Calculated properties

We ran PBEsol on Zr2Cu2Si2AsP (space group P4mm) and found that its C33 is 206.7 GPa, its C44 is 95.01 GPa, its ν (Hill average) is 0.240, its longitudinal wave velocity of the polycrystalline aggregate is 6.465 km/s, its shear sound speed (polycrystalline) is 3.782 km/s and its Debye temperature from elastic constants is 503.4 K. When Ag4CuIn (space group P3m1) is calculated with MS1, the DOS within ~0.2 eV of E$_F$ is 0.260 states/eV per atom.